Computed values

MACE-MPA-0 (machine-learned potential) gives ordered Mg0.5Cd0.5S in P-4m2, no. 115 an average volume per atom of 24.7 A^3/atom.